Calculated properties

crystal	symmetry	case	method	remark	result	expt.
Cu2Pt3W	P4/mmm, No. 123	(101) slab, 5.4 Å thick film	DFT-LDA	-	work function φ 5.43 eV	-
Sc5Sn3	P6_3/mcm, No. 193	neutral hydrogen interstitial, 32-atom supercell, Sn-rich conditions	OFR2	doubtful: it includes the strain energy of another functional's geometry	E_form -0.74 eV	-
rutile GeO2	-	selenium dopant on a germanium site, doped with 25% selenium	evGW0@r2SCAN	-	theoretical largest Eg near the Fermi energy 2.885 eV; theoretical occupied-unoccupied gap 2.885 eV	undoped GeO2 (rutile, P42/mnm): optical gap = 5.35 eV (direct-allowed transition)
hexagonal CW	P-6m2, No. 187	rhenium dopant on a tungsten site, 1 of 18 replaced	DFT (r2SCAN)	-	unit-cell parameter a 2.909 Å; lattice parameter c 2.833 Å; mean dopant-site bond length (CN = 6) 2.183 Å; change in average atomic volume -0.297 %	-